We ran r2SCAN+rVV10 on tetragonal CdAl30SiSb32 (space group P-42m) and found that its shear modulus is 27 GPa and its Young's modulus is 69 GPa.